Simulation summary

Calculations on the Hf-Pd-Cu compound HfPd2Cu (I4/mmm, #139) with PET-MAD-S 1.6 (machine-learned potential) yield an enthalpy of formation of -0.6 eV atom⁻¹.
Calculations on the strontium bismuth oxide Sr2Bi2O7 (C2/m, #12) with WC (remark: doubtful: it includes the strain energy of another functional's geometry) yield an enthalpy of formation of -1.6 eV atom⁻¹.
Calculations on LaNiO6I (P312, #149) with BLYP yield an enthalpy of formation of -1.3 eV atom⁻¹.
With PET-MAD-S 1.6+D3(BJ) (machine-learned potential), we obtain for C6H6IAs (P21/m, #11) an enthalpy of formation of 0.1 eV atom⁻¹.